DFT results

formula & symmetry & theory & maximum local moment m$_{max}$ [μ_B] & volume magnetization μ$_{0M}$ [T] & energy advantage of parallel spin alignment over the best alternative arrangement [meV per magnetic atom] \\
\hline
CoY$_4$Se$_3$ & P2/c & r2SCAN & 0.91 & 0.00 & -155 \\